DFT results

Crystal, Space group, Theory, Result
K4BaU3O12, "Im-3m, No. 229", DFT (r2SCAN), average Bader volume of K 19.9 Å^3; average Bader volume of Ba 22.5 Å^3; average Bader volume of U 14.5 Å^3; average Bader volume of O 16.5 Å^3
Y2AuSb4, "P-4m2, No. 115", r²SCAN+rVV10, average Bader volume of Y 16.4 Å^3; average Bader volume of Au 25.8 Å^3; average Bader volume of Sb 31.2 Å^3
WPd4Pt, "P2/m, No. 10", DFT (r2SCAN), average Bader volume of W 13.6 Å^3; average Bader volume of Pd 15.0 Å^3; average Bader volume of Pt 16.6 Å^3
Ca2InGa, P4/mmm, DFT (r2SCAN), average Bader volume of Ca 15.2 Å^3; average Bader volume of In 39.5 Å^3; average Bader volume of Ga 35.0 Å^3